With r2SCAN+rVV10, we obtain for CsMgPuSe3 (No. 63) a heat of formation of -1.7 eV/atom.

Calculations on As2FeNa2Ni (No. 115) with DFT-r2SCAN yield a heat of formation of -0.4 eV/atom.

Calculations on BaGd2O5Zn (No. 62) with DFT-r2SCAN yield a heat of formation of -3.1 eV/atom.

With r2SCAN+rVV10, we obtain for LiGaZrCl6 (P-31c) a heat of formation of -1.9 eV/atom.

With DFT-r2SCAN, we obtain for Nb2Ni3Al (P63/mmc) a heat of formation of -0.4 eV/atom.

Calculations on Cu3NiPt (No. 62) with DFT-r2SCAN yield a heat of formation of -0.1 eV/atom.

Calculations on Cl6NaRbU (No. 163) with r2SCAN+U yield a heat of formation of -2.2 eV/atom.

Calculations on O6PbPuRh (No. 163) with r2SCAN+U yield a heat of formation of -1.7 eV/atom.